Computed values

wurtzite CoO(0001) with 5.7 bridging OH per nm² (a model of cobalt's native oxide) versus methylated amorphous SiO2 (a model of SiOCH), with 2.8 Si-CH3 and 1.4 OH per nm², initial uptake of bis(ethylcyclopentadienyl)ruthenium after the inhibitor acetylacetone (enol) (100 Pa; a full layer wherever it stays), precursor pressure at the surface 10 Pa
functional: transition-state theory on rev-vdW-DF2//r²SCAN+rVV10 (no better than guessing on published processes)
remark: this method missed its lab check on sticking probabilities; first steps on ideal surfaces, not a film's selectivity; one patch of a glass that a learned potential made; the slab may have a lower form; this approach missed its lab check on selectivity; this method nearly closes the oxide's gap; uptake on SiOCH may be too high; uptake on oxidised Co is rough
log10(rate on oxidised Co / rate on SiOCH) at 250 °C: -9.8